{"formula": "CaIn6Sn5", "sg": "Immm", "xc": "r²SCAN", "number of 5s electrons per indium atom in filled states": 1.4, "occupied In 5s band center relative to the Fermi level [eV]": -4.64, "number of 5p electrons per indium atom in filled states": 1.8, "occupied In 5p band center relative to the Fermi level [eV]": -3.60, "number of 5s electrons per tin atom in filled states": 1.6, "occupied Sn 5s band center relative to the Fermi level [eV]": -6.56}
{"formula": "Y2SeS", "sg": "R-3m", "xc": "r²SCAN", "incompressibility [GPa]": 88}
{"formula": "SrSnBr4", "sg": "P2/m", "xc": "r2SCAN with spin–orbit coupling", "VB spin splitting [meV]": 0.00, "VB spin-splitting coefficient α [eV Å]": 0.00, "conduction band spin-splitting energy [meV]": 0.00, "spin-splitting coefficient α_CB [eV Å]": 0.00}
{"formula": "MnTa2O6", "sg": "P42/mnm", "xc": "r2SCAN+U", "Pugh's ductility index (B/G)": 2.21, "P-wave velocity V_P [km/s]": 6.27, "shear-wave speed c_s [km/s]": 3.33, "Debye-averaged speed of sound [km/s]": 3.72, "Debye characteristic temperature [K]": 486, "minimal lattice thermal conductivity (k_min) [W m⁻¹ K⁻¹]": 1.4}
{"formula": "Ti2VZnC", "sg": "P4/mmm", "xc": "r²SCAN", "plasma frequency [eV]": 1.81, "rms Fermi velocity ⟨v_F²⟩^(1/2) [×10⁵ m/s]": 1.67, "interconnect figure of merit ρλ [×10⁻¹⁶ Ω m²]": 28.1, "lowest Drude plasma frequency [eV]": 1.73, "maximum plasma frequency [eV]": 1.85, "figure of merit ρλ along the optimal transport axis [×10⁻¹⁶ Ω m²]": 25.8}
{"formula": "BaSrPtO3", "sg": "C2/m", "xc": "r²SCAN", "shear modulus μ [GPa]": 52.6, "elastic modulus [GPa]": 135, "negative ratio of transverse to axial strain": 0.29, "crystallographic density D_x [g/cm3]": 7.88, "bulk modulus B [GPa]": 100, "universal anisotropy index A^U": 0.88}
{"formula": "Na2YWO4(PO4)", "sg": "Ibca", "xc": "r²SCAN", "number of 2p electrons per oxygen atom in filled states": 4.9, "barycentre of the filled part of the O 2p band referenced to the valence band edge E_v [eV]": -1.87}
{"formula": "Cd2SnBr6", "sg": "C2/m", "xc": "r2SCAN+rVV10", "in-plane electron effective mass [m₀]": 0.53, "density-of-states mass of conduction electrons [m₀]": 0.60, "effective density of states in the conduction band at 300 K [per cm³]": 1.2e+19, "energy separation to the next conduction band [eV]": 0.49, "hole effective mass [m₀]": 1.4, "intralayer hole effective mass [m₀]": 1.6}
{"formula": "SrO2", "sg": "C2/c", "xc": "r²SCAN", "avg. Bader vol. (Sr) [Å³]": 16.4, "avg. Bader vol. (O) [Å³]": 13.8}
{"formula": "Tl2HgNp3O12", "sg": "C2/m", "xc": "r²SCAN", "d_NN(Np–O) [Å]": 1.79, "d_NN(Hg–O) [Å]": 2.01, "d_NN(Tl–O) [Å]": 2.74}
{"formula": "Ba4PtSi3", "sg": "Pmm2", "xc": "r²SCAN", "L*": 70, "a*": 2, "colour coordinate b*": -1, "C*_ab": 2}
{"formula": "Rb2TlMn2Cl7", "sg": "I4/mmm", "xc": "HSE", "computed energy gap [eV]": 5.37}
{"formula": "Ti4Ta2C3Sb3", "sg": "C2/c", "xc": "r²SCAN", "ρλ figure of merit along the worst transport axis [×10⁻¹⁶ Ω m²]": 20.0}
{"formula": "MgTa5Ru6", "sg": "Immm", "xc": "r²SCAN", "d_NN(Ta–Ru) [Å]": 2.70, "d_NN(Mg–Ru) [Å]": 2.73}
{"formula": "La5Si2Bi2", "sg": "Cmce", "xc": "r2SCAN+rVV10", "avg. Bader vol. (La) [Å³]": 25.6, "avg. Bader vol. (Si) [Å³]": 31.5, "avg. Bader vol. (Bi) [Å³]": 43.6}
{"formula": "Cr2SiB2", "sg": "Cmmm", "xc": "r²SCAN", "incompressibility [GPa]": 291}